When the bond scission of adsorbed COOH that gives CO2* and H* on rhodium (111) is calculated with optB88-vdW//rev-vdW-DF2 (remark: the same calculation in rev-vdW-DF2 missed its lab check), the activation barrier from the adsorbed reactant is 0.98 eV.
We ran r²SCAN+rVV10//rev-vdW-DF2 on surface decomposition of SiF2* to SiF* + F* on the Si termination of NbSi2(10-12) (remark: the same calculation in rev-vdW-DF2 missed its lab check) and found that its activation barrier from the adsorbed reactant is 0.50 eV and its energy of the transition state relative to the gas-phase reactant is -1.64 eV.
When Ru(0001): cyclo[CH(O)CHCHCHCHCH]* → cyclo[CCHCH(O)CHCHCH]* + H* is calculated with optB88-vdW//rev-vdW-DF2 (remark: the same calculation in rev-vdW-DF2 missed its lab check), the activation barrier from the adsorbed reactant is 0.92 eV.
When the bond scission of adsorbed CH3N(CH)CHCH(O)N(CH3)CH3 that gives CH3N(C)CHCH(O)N(CH3)CH3* and H* on cobalt (0001) is calculated with RPBE//rev-vdW-DF2, the activation barrier from the adsorbed reactant is 0.48 eV.
We ran rev-vdW-DF2 on the reaction CH3OH* → CH3O* + H* on Ir(111) (remark: this method missed its lab check) and found that its activation barrier from the adsorbed reactant is 0.70 eV and its energy of the transition state relative to the gas-phase reactant is 0.00 eV.
We ran RPBE//rev-vdW-DF2 on the reaction Al(iPr-amd)Cl2* → Al(iPr-amd)Cl* + Cl* on Al/Ni-terminated NiAl(110) (iPr-amd: N,N'-diisopropylacetamidinate) (remark: the reactant is unbound in this method, so this means little) and found that its activation barrier from the adsorbed reactant is 0.11 eV.
When the bond scission of adsorbed CH2C that gives CHC* and H* on molybdenum (110) is calculated with r²SCAN+rVV10//rev-vdW-DF2 (remark: the same calculation in rev-vdW-DF2 missed its lab check; the saddle is mainly another motion than the bond's breaking), the activation barrier from the adsorbed reactant is 0.08 eV.
We ran optB88-vdW//rev-vdW-DF2 on B2* dissociation into 2 B* on the Co/Si-terminated CoSi(100) surface (remark: the same calculation in rev-vdW-DF2 missed its lab check; the surface itself rearranges; the saddle has no imaginary mode on a rigid slab; a lower path, on which other bonds change too, may exist; the barrier may be far too high, as the path may not begin at the reactant's lowest pose) and found that its activation barrier from the adsorbed reactant is 2.13 eV.
We ran rev-vdW-DF2 on CH3NH2_ad → CH3_ad + NH2_ad on ZrSi2(021) (Si-term., c < a < b) (remark: this method missed its lab check) and found that its activation barrier from the adsorbed reactant is 1.47 eV and its energy of the transition state relative to the gas-phase reactant is 0.39 eV.
When the dissociation step *COH → *OH + *C on the (111) facet of NiSi terminated by both Ni and Si is calculated with RPBE//rev-vdW-DF2, the activation barrier from the adsorbed reactant is 0.47 eV.
When the reaction Ir(C2H4)(Cp)* → Ir(Cp)* + C2H4* on Al/Ir-terminated IrAl(110) is calculated with rev-vdW-DF2 (remark: this method missed its lab check), the activation barrier from the adsorbed reactant is 1.27 eV.
We ran rev-vdW-DF2 on scission of surface-bound Ti(CH3)Cl3 into surface-bound TiCl3 and CH3 on the N/Ti termination of TiN(100) (remark: this method missed its lab check) and found that its activation barrier from the adsorbed reactant is 1.51 eV and its energy of the transition state relative to the gas-phase reactant is -1.93 eV.
When the reaction cyclo[CCCCHCH]* → CCHCHCC* on Al-terminated RuAl(100) is calculated with rev-vdW-DF2 (remark: this method missed its lab check), the activation barrier from the adsorbed reactant is 1.53 eV.
When CH2N* → HCN* + H* on the Mo/Si-terminated (110) surface of tetragonal MoSi2 is calculated with RPBE//rev-vdW-DF2, the activation barrier from the adsorbed reactant is 1.06 eV.
When scission of surface-bound Rh(CH2CHCH2)2(CH2CHCH) into surface-bound Rh(CH2CHCH2)2 and CH2CHCH on the Al/Rh termination of RhAl(110) is calculated with optB88-vdW//rev-vdW-DF2 (remark: the same calculation in rev-vdW-DF2 missed its lab check), the activation barrier from the adsorbed reactant is 0.48 eV.
We ran r²SCAN+rVV10//rev-vdW-DF2 on surface decomposition of CH2NH* to CHNH* + H* on the Si termination of CoSi2(111) (remark: the same calculation in rev-vdW-DF2 missed its lab check) and found that its activation barrier from the adsorbed reactant is 0.94 eV and its energy of the transition state relative to the gas-phase reactant is -0.96 eV.